Calculated properties

compound  space group  system  theory  remark  static dielectric constant κ
ilmenite-type SnZnO3  R-3, no. 148  +1.5% isotropic strain within the (0001) plane  DFT (r2SCAN)  -  14.8
Cs4OI2  I4/mmm  -  DFT (PBEsol)  doubtful  12.8
PbIn2CaBr6  R3, no. 146  uniaxial strain ε = -3% along [0001]  DFT (PBEsol)  -  14.6
K2TlVSe4  I-42m  -  DFT (r2SCAN)  -  13.4
ZnLi2Br2Cl2  Cmm2, no. 35  -  SG4  -  5.2
Ga2BaS2Te2  Cccm, no. 66  -  DFT (r2SCAN)  -  10.9
Zn2HgMg2Se5  I-4m2, no. 119  pressurized to 1.5 GPa  DFT (PBEsol)  doubtful  10.9
RhSrKH6  F-43m, no. 216  +1% isotropic strain within the (110) plane  r2SCAN+D3(BJ)-ATM  -  7.8
NaB2NbO6  R-3, no. 148  -  DFT (r2SCAN)  -  12.8
KRbNa2Cd2Te4  C222  -  DFT (PBEsol)  doubtful  15.6
YScIn2N4  Pmm2  -  DFT (PBEsol)  -  54.8
AuRbClF2  C2/m, no. 12  -  DFT (PBEsol)  doubtful  5.5